{"compound": "hydroxylated anatase TiO₂ (001) facet with 4.7 singly coordinated OH groups per nm²", "system": "surface O atom (bonded to Ti, and to Ti of the adsorbate; accepting an H bond from O; 0.1 Å above the adsorbate-free surface's top heavy atom) beside the adsorbed product of the step O-Ti(NMe2)3* + O3 → O-Ti(NMe2)2(NMeCH2-OOOH)* (earlier: Ti(NMe2)4 binds at O-H and loses NMe2 as HNMe2), surface concentration Γ = 0.78 nm⁻²", "method": "r²SCAN+rVV10", "remark": "the real surface's full reconstruction is left out; the product may have lower forms", "d(O–Ti) [angstrom]": 1.81, "O–Ti bond length to the adsorbate [angstrom]": 1.89, "H···A distance as acceptor A in O–H···A [angstrom]": 1.58}